First-principles data

Crystal, System, Functional, Remark, Result
gas-phase dissociation SiI(NMe2)⁺ → SiI + NMe2⁺, -, ωB97M-V//ωB97X-D3(BJ), "not checked against measurements; a ground state's spin is unsure; the ion is taken intact, though it has a lower isomer", dissociation energy at 0 K 4.49 eV
"HF-adsorbed GaAs(110) (surface density 6.7 HF nm⁻², no preadsorbed species)", A = 1.35 nm² per surface cell, r²SCAN+rVV10, -, "initial mean Bader charge of surface As later bonded to 1 added H -0.63 e; average Bader charge on surface As atoms with 1 added H, after surface modification -0.29 e; initial mean bond distance to back-bonded Ga neighbors, intact bonds, for surface As that takes up 1 added H 2.435 angstrom; average length of the unbroken As–Ga back bonds after surface modification, for surface As atoms with 1 added H attached 2.435 angstrom"
amorphous In-Ga-Zn oxide (In:Ga:Zn = 1:3:6), "Ga atom (neighbours O at 1.85, 1.86 and 1.90 Å; nearest metal Zn at 3.08 Å; 2.06 Å from the defect) with the most spin in its sphere at an O vacancy (charge +1; the missing O was bonded to 1 In, 1 Ga and 1 Zn; nearest metals Ga at 2.1 Å, In at 2.1 Å, Zn at 2.5 Å, Zn at 3.2 Å and Ga at 3.4 Å)", LAK on r²SCAN geometries, a learned potential made the glass; this form is never the stable one in HSE06, s-projected atomic spin population (PAW sphere) 0.132 electrons; on-site p spin magnetisation within the PAW radius 0.104 electrons; on-site d spin population (PAW sphere) -0.001 electrons
surface reaction BCl_ads + H_ads → HCl_ads + B_ads on W(110), -, r²SCAN+rVV10//rev-vdW-DF2, not checked against measurements, reaction energy with each species adsorbed separately 1.87 eV
NH3 on NiAl(110) with mixed Al/Ni termination, lateral cell area: 0.94 nm², r²SCAN+rVV10//rev-vdW-DF2, not checked against measurements, "average binding energy per adsorbate at 1.1 per nm², with negative meaning bound -0.98 eV; average binding energy per adsorbate at 2.1 per nm², with negative meaning bound -0.89 eV; average binding energy per adsorbate at 3.2 per nm², with negative meaning bound -0.79 eV; average binding energy per adsorbate at 4.3 per nm², with negative meaning bound -0.72 eV; average binding energy per adsorbate at 5.3 per nm², with negative meaning bound -0.58 eV; average binding energy per adsorbate at 6.4 per nm², with negative meaning bound -0.47 eV"
gas-phase reaction AgCl → Ag + Cl, -, PBE0-D3(BJ), -, "enthalpy of bond dissociation at 298 K 305.4 kJ/mol; reaction entropy change at 298 K, 1 bar 92 J/(mol K)"
pre-reaction complex of the gas-phase protolysis MoOCl4 + CH3OH → MoO(CH3O)Cl3 + HCl, multiplicity = 1, ωB97X-D3(BJ), -, r_H–Cl (bond formed during the reaction) 2.64 angstrom; hydrogen-chlorine bond order from Mayer analysis for the bond that the reaction forms 0.00
interstitial H in non-crystalline InGaZnO4, "EF at CBM, ½H2 as reference state, 168-atom structure no. 3", r2SCAN, "a learned potential made the glass; the activation energy is too high, to judge by measurements", "sum of the lowest formation energy and the long-range migration barrier, charge +1 0.07 eV"
Ru(0001) (clean surface), "bis(ethylcyclopentadienyl)ruthenium adsorbed on a full inhibitor layer of trichloro(propyl)silane (bound by Si(nPr)Cl3 → SiC3H7Cl* + 2 Cl*; 1.3 per nm²), in-plane cell area 1.57 nm², pressure of the gas 10 Pa", transition-state theory on r²SCAN+rVV10, not checked against measurements; with estimated vibrations, "lg θeq for molecular adsorption at 250 °C, with no reactions considered 0.0"
wurtzite GaN co-doped with Mg (12.5% of cation sites) and Si (12.5% of cation sites), "zero stress, one Ga36Mg6Si6N48 special quasirandom structure (SQS)", HSE06, this method missed its lab check, calculated band-gap energy (counting any defect levels) 2.96 eV
amorphous phase of In-Ga-Zn-O with 1:4:1 cation stoichiometry, "Ga atom (bonded to 4 O; 3.66 Å from the defect) at an O vacancy (charge +2; the missing O was bonded to 1 In and 2 Ga; nearest metals Ga at 2.6 Å, In at 2.7 Å, Ga at 3.1 Å, Ga at 3.3 Å and Zn at 3.4 Å)", r2SCAN, such values missed their lab check; a learned potential made the glass; includes a lasting rearrangement of the glass, ⁷¹Ga quadrupole coupling C_Q (eQV_zz/h) 20.8 MHz; quadrupolar asymmetry parameter ηQ 0.45
"V_O defect in amorphous In-Zn oxide, In/Zn = 1/5", "EF at CBM, ½O2 as reference state, 150-atom structure no. 2", r2SCAN, a learned potential made the glass; not checked against measurements; a lower path may be missing, "sum of the lowest formation energy and the long-range migration barrier, charge +2 2.91 eV"